Calculated properties

crystal	space group	theory	mean atomic volume [Å3/atom]
MnW$_2$O$_6$	P4$_2$/mnm	r²SCAN+U	11